Computed values

Formula  Case  Functional  Magnetization integrated over the atomic spheres of the Ga at 97.96 fs [Bohr magnetons]  Magnetization integrated over the atomic spheres of the Ga at 117.53 fs [Bohr magnetons]  Magnetization integrated over the atomic spheres of the Ga at 139.33 fs [Bohr magnetons]
reconstructed, unterminated β-Ga$_{2}$O$_{3}$(010) slab  recoil ejection of Ga from the surface, 20.55 eV recoil of an Ga lying 0.29 Å below the topmost atom (4 Ga-O bonds to the surface) at 50° to the outward normal, random open azimuth, 1.37 nm² supercell, 0 K, one trajectory  r2SCAN molecular dynamics  0.00  0.03  0.08